Simulation summary

When Ge6Se5Te (space group C2/m) (at 8 GPa) is calculated with HSE, the calculated E_gap is 0.0 eV.

We ran PET-OMat-S (machine-learned potential) on Ir13Cr3 (space group Amm2) and found that its ΔHf is -0.1 eV atom⁻¹.

When SnSc2MgO6 (space group P-6m2) is calculated with optPBE-vdW, the average volume per atom is 12 Å^3/atom.

We ran GGA-PBEsol on Zn2BiI (space group P4/mmm) and found that its elastic modulus C44 is 20.30 GPa.

We ran GGA-PBEsol on AgLa2LiO2S2 (space group P-4m2) and found that its static relative permittivity is 19.

When C2N4O4S3 (space group C2/c) is calculated with DSH, the calculated E_gap is 4.2 eV.

We ran r²SCAN on Cu2Pt3Mo (space group P4/mmm) (biaxially strained by -1% in the (001) plane) and found that its calculated E_gap is 0.0 eV.

We ran r²SCAN on orthorhombic CdP2 and found that its electron band mass is 0.51 m_0.

We ran LDA on LiBSe2 (space group I-42d) (-1% [001] uniaxial strain) and found that its energy at which optical absorption first reaches 10 per micrometre is 3.715 eV, its reflectivity at 589 nm is 23.26 %, its index of refraction n for 589 nm light is 2.863, its optical constant k at λ = 589 nm is 0.000, its index of refraction n for 193 nm light is 2.273 and its optical constant k at λ = 193 nm is 2.335.

We ran BEEF-vdW on Co2RhSc3 (space group I4/mmm) (at 3 GPa) and found that its total magnetic moment per atom is 0.0 μ_B/atom.

We ran r²SCAN on Bi4Cd5Sr (space group P-3m1) (+0.5% [11-20] uniaxial strain) and found that its strain averaged over the two transverse directions is -0.186 %.

When Cu2GeSb2 (space group I-42d) is calculated with revTPSS, the density of states N(E) averaged over approximately EF ± 0.2 eV is 0.133 states/eV per atom.